- Cs5AcO4 (#12): r2SCAN+rVV10 heat of formation -1.82 eV atom⁻¹
- CaMg4Zn (Pmma): DFT-r2SCAN heat of formation -0.10 eV atom⁻¹
- MnRh5B2 (#71): DFT-r2SCAN heat of formation -0.33 eV atom⁻¹
- Hf8Ni21 (P-1): DFT-r2SCAN heat of formation -0.46 eV atom⁻¹
- Mg5Cu2Ga5 (#12): DFT-r2SCAN heat of formation -0.14 eV atom⁻¹
- HgGeI2 (#160): r2SCAN+rVV10 heat of formation -0.15 eV atom⁻¹
- Ce4PuO10 (#139): r2SCAN+U heat of formation -3.74 eV atom⁻¹
- YbIF (#189): r2SCAN+rVV10 heat of formation -2.63 eV atom⁻¹
- LaBi2O6 (#162): DFT-r2SCAN heat of formation -1.70 eV atom⁻¹
- Ba2Mg4In3Al (P-4m2): DFT-r2SCAN heat of formation -0.31 eV atom⁻¹
- Na2HfSeS2 (C2/m): DFT-r2SCAN heat of formation -1.65 eV atom⁻¹
- TlPbBiS3 (#11): r2SCAN+rVV10 heat of formation -0.55 eV atom⁻¹
- K2ThIrO6 (#225): DFT-r2SCAN heat of formation -2.13 eV atom⁻¹
- TlHgAlCl4 (#12): r2SCAN+rVV10 heat of formation -1.37 eV atom⁻¹
- La6CrGe2Se14 (#1): r2SCAN+rVV10 heat of formation -1.72 eV atom⁻¹
- La5Se4S (#139): r2SCAN+rVV10 heat of formation -2.30 eV atom⁻¹
- Sr4Zn2Ga (#166): DFT-r2SCAN heat of formation -0.19 eV atom⁻¹
- LaIrIn3 (#62): DFT-r2SCAN heat of formation -0.59 eV atom⁻¹
- K3TaO4 (#121): DFT-r2SCAN heat of formation -2.41 eV atom⁻¹
- La6Al2ON (Fm-3m): r2SCAN+rVV10 heat of formation -1.21 eV atom⁻¹
- LiTl2AlF6 (Fm-3m): DFT-r2SCAN heat of formation -2.97 eV atom⁻¹
- rock-salt plutonium phosphide: DFT-r2SCAN heat of formation -1.49 eV atom⁻¹; vs experiment: formation enthalpy = -318 kJ/mol (298 K)
- CaMnF6 (#148): r2SCAN+U heat of formation -3.21 eV atom⁻¹
- CaLa5 (P-62m): DFT-r2SCAN heat of formation 0.05 eV atom⁻¹